DFT results

| formula | system | functional | remark | result |
|---|---|---|---|---|
| Si(100)-(2×1), with one H on each dimer atom | reaction Si-H* + SiMe3(NHSiMe3) → Si-SiMe3* + SiMe3(NH2) (ligand exchange on a hydrogen-ended surface), 1.18 nm² cell | r2SCAN+rVV10 | its k-points omit Γ, so the gap may be too wide | theoretical gap of the thin slab with its surface states (before the step) 1.69 eV; theoretical gap of the thin slab with its surface states (at the transition state) 1.66 eV; theoretical gap of the thin slab with its surface states (after the step, with any gaseous product gone) 1.69 eV |
| amorphous Si₂N₂O with NH₂, OH and NH surface densities of 1.7, 3.4 and 3.4 nm⁻², respectively | etch step (*NH)2(*O)Si(OH) + HF(g) + HF(g) → (*NH)(*O)SiF(OH) + *NH2 + HF(g) (HF breaking the Si-N back bond, with a second HF as the proton's relay), at the Si that starts bonded to O at 1.62, O at 1.66, N at 1.70 and N at 1.73 Å, whose 1.73 Å bond breaks, 1.18 nm² cell | HSE06-D3(BJ)//r2SCAN+rVV10 | its edge-sharing tetrahedra may be unusually reactive; one patch of a glass that a learned potential made; one site of one small amorphous model; the surface is metastable, as it has a lower form | theoretical gap of the thin slab with its surface states (after the step, with any gaseous product gone) 5.09 eV; highest occupied level of the slab (after the step, with any gaseous product gone, relative to vacuum) -5.99 eV; lowest unoccupied level of the slab (after the step, with any gaseous product gone, relative to vacuum) -0.90 eV |
| (2×1)-reconstructed Si₀.₅Ge₀.₅(100) surface with each dimer atom terminated by one hydrogen atom | etch step (*Ge)(*Si)SiF2 + HF(g) → (*Ge)SiF3 + *SiH (HF breaking the Si-Si back bond; once the site has reacted with 1 HF), at the Si that starts bonded to F at 1.60, F at 1.61, Si at 2.35 and Ge at 2.39 Å, whose 2.35 Å bond breaks, 1.22 nm² cell | HSE06-D3(BJ)//r2SCAN+rVV10 | its k-points omit Γ, so the gap may be too wide; one random arrangement of the alloy | theoretical gap of the thin slab with its surface states (before the step) 2.11 eV; highest occupied level of the slab (before the step, relative to vacuum) -5.45 eV; lowest unoccupied level of the slab (before the step, relative to vacuum) -3.34 eV; theoretical gap of the thin slab with its surface states (at the transition state) 1.96 eV; theoretical gap of the thin slab with its surface states (with the products adsorbed) 2.21 eV |
| bare β-Si3N4(10-10) | etch step HF(g) → F (on 1 Si) + H (on 1 N), with the surface's N-Si parted (HF splitting its H-F bond, starting over Si and N), 1.32 nm² cell | r2SCAN+rVV10 | the product has a lower form | theoretical gap of the thin slab with its surface states (with the products adsorbed) 1.80 eV |
| dimerized Ge(100)-(2×1) with one terminal Ge-H bond per dimer atom | etch step (*Ge)GeF3 + HCl(g) → *GeH + GeClF3(g) (HCl breaking the last Ge-Ge back bond; once the site has reacted with 2 HF), 1.28 nm² cell | HSE06-D3(BJ)//r2SCAN+rVV10 | its k-points omit Γ, so the gap may be too wide; may include the relief of strain in an etched pit; other bonds change too | theoretical gap of the thin slab with its surface states (after the step, with any gaseous product gone) 1.72 eV; highest occupied level of the slab (after the step, with any gaseous product gone, relative to vacuum) -4.98 eV; lowest unoccupied level of the slab (after the step, with any gaseous product gone, relative to vacuum) -3.26 eV |
| α-quartz SiO2(0001) with 9.7 geminal silanols per nm² | etch step (*O)2Si(OH)2 + H2O(g) → (*O)Si(OH)3 + *OH (H2O breaking the Si-O back bond, with a neighbouring group of the surface as the proton's relay), 1.44 nm² cell | HSE06-D3(BJ)//r2SCAN+rVV10 | - | theoretical gap of the thin slab with its surface states (before the step) 7.64 eV; highest occupied level of the slab (before the step, relative to vacuum) -9.30 eV; lowest unoccupied level of the slab (before the step, relative to vacuum) -1.66 eV; theoretical gap of the thin slab with its surface states (at the transition state) 6.91 eV; theoretical gap of the thin slab with its surface states (with the products adsorbed) 7.54 eV |
| InP (001) 2x2 with H surface termination | reaction Si2H6(g) + H* → SiH3* + SiH4(g) (exchange with a surface group; the molecule's Si atom bonds to the surface group's H atom, and the rest of the molecule stays on the surface) at a surface P atom, one H on each dimer, 1.39 nm² cell | r2SCAN+rVV10 | its k-points omit Γ, so the gap may be too wide | theoretical gap of the thin slab with its surface states (before the step) 1.46 eV; theoretical gap of the thin slab with its surface states (at the transition state) 1.33 eV; theoretical gap of the thin slab with its surface states (after the step, with any gaseous product gone) 1.42 eV |
| bare monoclinic ZrO2(-111) | etch step PF3(g) → F (on 1 Zr) + PF2 (on 1 O and 2 Zr) (PF3 breaking its P-F bond), 1.33 nm² cell | HSE06-D3(BJ)//r2SCAN+rVV10 | the saddle covers only a later part of the step | theoretical gap of the thin slab with its surface states (at the transition state) 5.21 eV |